r²SCAN with spin–orbit coupling run on BaSn3O4 (P-62c), holes finished: maximum PF/τ at 300 K = 8.5 ×10¹⁰ W/(m K² s), maximum PF/τ at 600 K = 20 ×10¹⁰ W/(m K² s), maximum PF/τ at 900 K = 27 ×10¹⁰ W/(m K² s)
HSE06 with spin–orbit coupling run on tetragonal Ba2BiCa2OSb (I4mm, No. 107), mobile electrons finished: maximum PF/τ at 300 K = 2.5 ×10¹⁰ W/(m K² s), maximum PF/τ at 600 K = 6.7 ×10¹⁰ W/(m K² s), maximum PF/τ at 900 K = 12 ×10¹⁰ W/(m K² s)
r²SCAN with spin–orbit coupling run on monoclinic Al2Cu2Se3Te (C2, No. 5), mobile electrons finished: (S²σ/τ)_max at T = 600 K subject to abs(S) ≥ 100 μV/K = 4.3 ×10¹⁰ W/(m K² s), (S²σ/τ)_max at T = 900 K subject to abs(S) ≥ 100 μV/K = 8.6 ×10¹⁰ W/(m K² s)
r²SCAN with spin–orbit coupling run on cubic BH10Li4N3 (I213, No. 199), mobile electrons finished: maximum PF/τ at 300 K = 3.2 ×10¹⁰ W/(m K² s), maximum PF/τ at 600 K = 8.5 ×10¹⁰ W/(m K² s), maximum PF/τ at 900 K = 14 ×10¹⁰ W/(m K² s)
r²SCAN with spin–orbit coupling run on monoclinic Mg3Nb2O8 (C2/m, No. 12), mobile electrons finished: maximum PF/τ at 300 K = 11 ×10¹⁰ W/(m K² s), maximum PF/τ at 600 K = 15 ×10¹⁰ W/(m K² s), maximum PF/τ at 900 K = 16 ×10¹⁰ W/(m K² s)
r²SCAN with spin–orbit coupling run on Cu2B2SeS3 (C2), holes finished: maximum PF/τ at 300 K = 15 ×10¹⁰ W/(m K² s), maximum PF/τ at 600 K = 39 ×10¹⁰ W/(m K² s), maximum PF/τ at 900 K = 53 ×10¹⁰ W/(m K² s)
HSE06 with spin–orbit coupling run on rhombohedral KPt2Se3 (R-3m, No. 166), p-type conduction finished: maximum PF/τ at 300 K = 12 ×10¹⁰ W/(m K² s), maximum PF/τ at 600 K = 24 ×10¹⁰ W/(m K² s), maximum PF/τ at 900 K = 31 ×10¹⁰ W/(m K² s)
r²SCAN with spin–orbit coupling run on orthorhombic BiLa3O7 (Cmcm, No. 63), p-type conduction finished: maximum PF/τ at 300 K = 7.9 ×10¹⁰ W/(m K² s), maximum PF/τ at 600 K = 17 ×10¹⁰ W/(m K² s), maximum PF/τ at 900 K = 21 ×10¹⁰ W/(m K² s)
hybrid DFT (HSE06) run on hexagonal AgErPb (P-62m, No. 189), mobile electrons finished: maximum PF/τ at 300 K = 0.84 ×10¹⁰ W/(m K² s), maximum PF/τ at 600 K = 1.5 ×10¹⁰ W/(m K² s), maximum PF/τ at 900 K = 3.1 ×10¹⁰ W/(m K² s)
HSE06 with spin–orbit coupling run on monoclinic OSeTe (P21/m, No. 11), mobile electrons finished: (S²σ/τ)_max at T = 300 K subject to abs(S) ≥ 100 μV/K = 9.8 ×10¹⁰ W/(m K² s), (S²σ/τ)_max at T = 600 K subject to abs(S) ≥ 100 μV/K = 32 ×10¹⁰ W/(m K² s)
HSE06 with spin–orbit coupling run on 2H-MoSe2 (P63/mmc), holes finished: (S²σ/τ)_max at T = 300 K subject to abs(S) ≥ 100 μV/K = 4.3 ×10¹⁰ W/(m K² s), (S²σ/τ)_max at T = 600 K subject to abs(S) ≥ 100 μV/K = 21 ×10¹⁰ W/(m K² s)
hybrid DFT (HSE06) run on tetragonal NdOBr (neodymium oxybromide) (P4/nmm, No. 129), mobile electrons finished: maximum PF/τ at 300 K = 39 ×10¹⁰ W/(m K² s), maximum PF/τ at 600 K = 85 ×10¹⁰ W/(m K² s), maximum PF/τ at 900 K = 110 ×10¹⁰ W/(m K² s)